Simulation summary

## CH2OH on Mo(321) with 3.6 preadsorbed N(CH3)2 per nm², 1.11 nm² cell
rev-vdW-DF2 results
closest C(ads)–Mo(surf) contact: 2.28 Å
closest O(ads)–Mo(surf) contact: 2.25 Å
C-H bond length of the adsorbed species: 1.10 Å
C-O bond length of the adsorbed species: 1.46 Å
O-H bond length of the adsorbed species: 1.00 Å